According to r2SCAN, Ag on the W site at the (112)[1-10] symmetric tilt grain boundary in C11b WSi2 (substitutional at the most compressed W site, one solute per 0.82 nm²) (remark: not checked against measurements) has an E_seg relative to a substitutional site in bulk WSi2 (negative if bound) of -0.53 eV.
At the r2SCAN level, Ru substituting for W at the coincidence interface of tetragonal WSi2(110) with Ti-terminated TiN(111) (substituting for W 3.4 Å from the interface plane, one solute atom per 0.71 nm², matched at 4:9 surface cells, rotated by 0.2°, TiN strained by 1.2% and 0.4%) (remark: not checked against measurements; an idealized interface, with no sites tried inside the TiN) shows an E_seg relative to a substitutional site in bulk WSi2 (negative if bound) of -0.38 eV.